1. CH2C(O)CHC(CH)O* dissociation into CH2C(O)CHCO* and CH* on Pt(111): optB88-vdW//rev-vdW-DF2 (remark: not checked against measurements) ΔE_rxn (species adsorbed separately) -0.67 eV
2. [Co(SO4)2(H2O)4]- in aqueous media, octahedral, singlet, ligand bound by 2 sulfuryl O; ligand, in any protonation state: sulfate: ωB97M-V/SMD//B3LYP-D4 with no outer waters partial charge on Co from IAO population analysis 1.48 e, average net charge per SO4 ligand from IAO population analysis -1.50 e, average IAO charge per water ligand 0.13 e, most positive IAO partial charge among the hydrogen atoms 0.441 e
3. clean monoclinic HfO2(-111) surface, C atom (bonded to 3 H and N; one of 5 alike) of intact adsorbed ZrCp(NMe2)3, surface coverage 0.76 nm⁻²: r2SCAN ΔSCF on r2SCAN+rVV10 geometries (remark: not checked against measurements) C 1s core-level shift (CLS) referenced to C with 3 H and one N as bonded neighbors in an isolated ZrCp(NMe2)3 molecule -0.39 eV, initial-state part of the C 1s shift (relative to C bonded to 3 H and N in gaseous ZrCp(NMe2)3) 0.76 eV, screening part of the C 1s XPS binding-energy shift relative to C bonded to 3 H and one N in gas-phase CpZr(NMe2)3 -1.15 eV
4. the aqueous cleavage of the Ge-Ge bond of GeH2(GeH3)-GeH3 (a cluster model of germanium) by water, 4 further explicit waters, in pure water, direct path with no adduct: ωB97M-V/C-PCM//B3LYP-D4 (remark: this method missed its lab check; the change with temperature is unreliable; ωB97M-V's barriers for Ge and SiGe are far above those from measured etch rates) log10 of the Eyring rate constant per bond (s⁻¹) in pure water at 80 °C -16.3, log10 of the Eyring rate constant per bond (s⁻¹) in pure water at 160 °C -12.5
5. corundum (Al2O3), (F(O) + Mg(Al)) complex, charge +1, spin 1/2, about C1 symmetry, nucleus: Al with 6 O at 1.82 to 2.08 Å, 2.08 Å from the atom with the most spin: HSE06 (remark: HSE06, which gave the structure, may spread the hole too far) ²⁷Al nuclear quadrupole coupling constant (NQCC) 4.00 MHz, nuclear quadrupole coupling asymmetry η 0.68, Voronoi atomic spin population ρ -0.005 electrons, spin-up minus spin-down s occupation in the atom's PAW sphere -0.001 electrons, Np↑ − Np↓ in the atom's PAW sphere -0.002 electrons, atomic d spin population ρd (PAW sphere) -0.001 electrons
6. an antiparallel bilayer of MgBr2 on SnSe2 in AbC BaC stacking, sites lettered from the bottom, anions in capitals, strained to a common lattice: HSE06 on r2SCAN+rVV10 geometries (remark: not checked against measurements) computed E_gap 1.47 eV
7. ordered AlSb0.5As0.5 (P-4m2), W(Al) defect, atomically ordered alloy: r2SCAN+rVV10 with HSE06 band edges highest thermodynamically stable charge state 1 e, q_min (lowest stable charge state) 0.00 e
8. Mo (Im-3m), ordered substitutional alloy with Si occupying 1/16 of the Mo sites, uncharged Mo15Si ordered cell, symmetry Pm-3m, pulled along [100] under uniaxial stress: r²SCAN dilatation at 15% applied strain in tension 4.7 %
9. amorphous oxide with a metal composition of In:Ga:Zn = 5:1:6, O atom (bonded to 4 In; 2.67 Å from the defect) at an O vacancy holding one H (charge -1; as H on metal; the missing O was bonded to 2 In and 2 Zn; nearest metals Zn at 2.0 Å, In at 2.0 Å, Zn at 2.2 Å, In at 2.4 Å and Zn at 3.1 Å): LAK on r2SCAN geometries (remark: such values missed their lab check; a learned potential made the glass; it may ionize in a larger cell; metals trap two of the electrons, and in HSE06 such forms are almost never as stable as charge +1) ¹⁷O quadrupolar coupling constant C_Q -1.93 MHz
10. aqueous-phase peracetic acid oxidation of the Ge-Si bond in a Ge(OH)2F-SiH3 cluster representing SiGe, with 3 extra water molecules treated explicitly, 1 mol L⁻¹ etchant, oxidation via a multistep mechanism: LC-ωPBE-D3(BJ)/SMD//B3LYP-D4 (remark: this method missed its lab check) ΔG for forming the first intermediate, an adduct, from the separate reactants at 25 °C 43.0 kJ mol⁻¹, Gibbs energy of the second transition state relative to the separated reactants (Si-O forms and Ge-O breaks, 25 °C) 70.6 kJ/mol, ΔG of INT2 relative to the separated reactants (bond intact, 25 °C) 69.6 kJ mol⁻¹, Gibbs energy of the third transition state relative to the separated reactants (Ge-O forms, Ge-Si breaks, O-O breaks and H transfer, 25 °C) 77.0 kJ/mol
11. a-SiO2 with OH:Si = 1:6 (Si36O75H6 cell), reaction Si-OH + HBr → Si-Br + H2O of one molecule with one Si-OH bond, attack at Si with 4 O nearest neighbors, breaking a typical 1.61 Å bond to O, which has 1 H and 1 Si as neighbors and a bond angle of 120°: rev-vdW-DF2 on r2SCAN+rVV10 geometries (remark: the same calculation in r2SCAN+rVV10 missed its lab check on reaction energies; the glass is a bond-switching model) reaction energy (relative to the gas-phase molecule and pristine glass, by-product in the gas phase, negative if exothermic) 0.45 eV
12. bare Re(0001) surface, ordered monolayer of the thiol C6H6S (R-SH → RS* + ½ H2, R = phenyl): optB88-vdW on rev-vdW-DF2 geometries (remark: not checked against measurements; a small difference, which magnifies errors) reaction energy per additional molecule as coverage goes from 4.36 to 5.08 nm⁻² (negative if favourable) -2.1 eV
13. gas-phase reaction TaHF4 + H2 → TaH2F3 + HF: CCSD(T)//ωB97X-D3(BJ) (remark: the same calculation in ωB97M-V missed its lab check on transition metals' reaction enthalpies) ΔH of reaction at 298 K 175.1 kJ mol⁻¹
14. amorphous Ta60N15O25, melt-quenched: PBEsol (remark: a learned potential made the glass) mass density ρ 13.5 g/cm3
15. wurtzite GaN with Fe on 4.17% of the cation sites, stress-free, one quasi-random Ga46Fe2N48 cell, single domain: PBEsol (remark: not checked against measurements) elastic stiffness coefficient c11 (Voigt notation) 338 GPa, elastic stiffness coefficient c12 (Voigt notation) 129 GPa, elastic stiffness coefficient c13 (Voigt notation) 96 GPa, elastic stiffness coefficient c33 (Voigt notation) 374 GPa, elastic stiffness coefficient c44 (Voigt notation) 89 GPa
16. β-Si3N4, K(Si) defect: HSE06 (remark: a further charge may be stable) highest thermodynamically stable charge state 1 e, q_min (lowest stable charge state) -3 e
17. amorphous oxide with a metal composition of In:Ga:Zn = 2:1:2, In atom (bonded to 6 O; to 5 O without the defect; 2.64 Å from the defect) at interstitial H (charge +1; as a hydroxyl; nearest metals Zn at 2.4 Å, Zn at 2.5 Å, Zn at 2.5 Å, In at 2.6 Å and In at 3.0 Å): HSE06 on r2SCAN geometries (remark: such values missed their lab check, which had only other elements; a learned potential made the glass; includes a lasting rearrangement of the glass) C_Q (e²qQ/h) of ¹¹⁵In -210 MHz
18. reaction Al(CH3)3* → Al(CH3)2* + CH3* on Al-terminated γ-TiAl(110) precovered with 4.4 N(CH3)2 per nm², supercell area of 1.37 nm²: rev-vdW-DF2 (remark: this method missed its lab check on clean surfaces' barriers; the layer rearranges into a higher form than its reference, and a lower one may exist; the saddle has no imaginary mode on a rigid slab) reverse activation energy relative to the separately adsorbed products 1.36 eV
19. Mn substituting for Si at the coincidence interface of tetragonal MoSi2(110) with Ti-terminated TiN(111), 1 solute per 0.71 nm², 4:9 surface unit cell match, twist angle 0.1°, TiN strain 0.9% and 0.6%: r²SCAN (remark: this method missed its lab check; an idealized interface, with no sites tried inside the TiN; the conductor would break within itself first) free-surface minus interface segregation energy per solute atom (Rice-Wang, negative = embrittling), with the solute on the TiN fracture surface 0.71 eV, W_sep(segregated) − W_sep(clean) per unit area, solute on the TiN fracture surface 0.16 J m⁻²
20. reaction Ni(CH2CHCH2)Cp(g) + 2 Al(CH3)3(g) → NiAl(s) + 1/8 Al(CH3)2Cp(g) + 7/8 Al(CH2CHCH2)(CH3)2(g) + CpH(g) + 15/8 C2H4(g) + 7/4 H2(g): RPBE//rev-vdW-DF2 (remark: this method missed its lab check, putting depositions too far uphill) ZPE-uncorrected reaction energy (electronic energies only) 0.32 eV, ΔG at 200 °C with each gas at 1 bar -1.22 eV, ΔG at 300 °C with each gas at 1 bar -1.48 eV, ΔG at 400 °C with each gas at 1 bar -1.75 eV
21. Mg3CdTe4 (P-43m), Ge on Mg's site, an ordered alloy: HSE06 ZPL energy for electron capture by the +1 charge state 1.66 eV, E_rel (e⁻ capture at q = +1) 0.35 eV, mean phonon energy Eph for capture of an electron by the +1 charge state 20 meV, Huang–Rhys factor (lower bound) for electron capture in the +1 charge state 18.0, classical activation energy for non-radiative electron capture by a centre of charge +1 1.20 eV, photoluminescence peak energy for radiative recombination of a conduction-band electron with the defect in charge state +1 1.30 eV
22. 4H-SiC(0001), with one H on each top Si atom, etch step (*C)3Si• + IF5(g) → (*C)3SiF + IF4(g) (the dangling bond taking F from IF5), 0.98 nm² cell: r2SCAN+rVV10 (remark: on the hexagonally stacked one of this polytype's two terraces) ZPE correction to E_ads (before reaction) 0 eV, zero-point correction ΔE_ZPE to the energy of reaction from isolated reactants to isolated products -0.02 eV
23. 2H-MoSe2 (P63/mmc) with Sb on 2.08% of the Se sites (6.7×10²⁰ cm⁻³), bulk layered crystal, periodic array of neutral dopants, at the undoped r2SCAN+rVV10 lattice: r2SCAN on r2SCAN+rVV10 geometries (remark: the same calculation in HSE06 missed its lab check) relative change in the optical effective mass due to spin-orbit coupling for the undoped host at the same hole density in the rigid-band approximation 0.0 %
24. cyclo[C(CH)CCHCHCH] ring on Si-terminated ZrSi2(021) with lattice constants c < a < b: rev-vdW-DF2 (remark: this method missed its lab check) E_f (vs. CH4(g), H2(g)) 5.87 eV
25. V_O–2H complex near the Si4O5N2/Si(001) interface, 0.6 Å on the silicon side of interface no. 2: HSE06 (remark: one site in one model; a nearby site is lower; a lower state of another sort isn't counted; not checked against measurements) binding energy (positive if bound) relative to 2 separate atoms of interstitial H 5.5 Å into the Si (Fermi level at the VBM of Si) 1.30 eV, binding energy (positive if bound) relative to 2 separate atoms of interstitial H 5.5 Å into the Si (Fermi level at mid-gap of Si) 2.43 eV, binding energy (positive if bound) relative to 2 separate atoms of interstitial H 5.5 Å into the Si (Fermi level at the CBM of Si) 2.38 eV
26. Pbcn-phase HfO2 with Sc substituting 6.25% of the cations, compensated by O vacancies at 1.56% of O sites, epitaxial constraint: polar phase (001), biaxial strain 0%, orientation of lowest energy for this phase, 1 SQS, Hf30Sc2O63: PBEsol (remark: not checked against measurements) min(apc, bpc, cpc) 5.017 Å, intermediate edge length of the pseudocubic cell 5.221 Å, longest cell edge in the pseudocubic setting 5.584 Å
27. reaction cyclo[CH2CH2CH2CHCHCH]* → chd* + H* on Si/Ti-terminated C54-TiSi2(131) (axes a < b < c), chd: 1,3-cyclohexadiene: harmonic transition-state theory on r2SCAN+rVV10//rev-vdW-DF2 (remark: the same calculation in rev-vdW-DF2 missed its lab check on barriers) log10 of the forward rate constant in s⁻¹ at 200 °C 9.7, log10 of the forward rate constant in s⁻¹ at 300 °C 10.2, log10 of the forward rate constant in s⁻¹ at 400 °C 10.5, base-10 logarithm of the per-site reverse rate constant in s⁻¹ at 300 °C and unit coverages 10.3
28. α-AlF3(01-12), six-coordinated site, reaction Al* + 3 F* + 3 HBr(g) → Al vacancy + AlBr3(g) + 3 HF(g) at a top Al atom (originally bonded to 6 F), 1.92 nm² supercell: rev-vdW-DF2//r2SCAN+rVV10 (remark: r2SCAN+rVV10 missed its lab check on which materials etch) ΔE_rxn per atom removed (overall reaction) 5.54 eV
29. gas-phase dissociative electron attachment e⁻ + BMe3(NHMe2) → BMe2(NHMe2)⁻ (as loosely held pieces) + CH3: ωB97M-V//ωB97X-D3(BJ) (remark: not checked against measurements) thermochemical threshold at 0 K 4.73 eV
30. 2×1-reconstructed Si(001) with rebonded SB steps, otherwise H-terminated, reaction SiH2CH3* + H* → SiH2* + CH4(g) (elimination from an adsorbed fragment; the group's CH3 leaves with the other site's H) at two neighbouring rebonded atoms at a step's foot (Si-SiH2CH3 and Si-H), 4.73 nm² supercell: RPBE//r2SCAN+rVV10 (remark: not checked against measurements) Ea (relative to the path's starting point) 2.90 eV
31. O diffusion along the Σ9 (221)[1-10] symmetric tilt grain boundary in fcc Au: r²SCAN (remark: this method missed its lab check) Arrhenius activation energy for diffusion along [1-10], including any point-defect formation term 0.17 eV, Arrhenius activation energy for diffusion along [11-4], including any point-defect formation term 0.65 eV, activation energy in the easiest direction minus the bulk value -0.40 eV, Qgb,min − Q_bulk + E_seg -0.78 eV
32. aqueous reaction Si(NH2)F2-NHSiH3 + H2F3⁻ (Si–N scission, SiN_x cluster model), microsolvated by 3 extra waters, 1 mol/L etchant, associative route, not the most favorable path found: LC-ωPBE-D3(BJ)/SMD//B3LYP-D4 (remark: this method missed its lab check; rough, as a constrained structure stands in for a saddle; ωB97M-V's Si-N barriers are far below those from measured etch rates) Δ‡G at 25 °C (greatest increase from the reactants or any preceding local minimum) 53.8 kJ mol⁻¹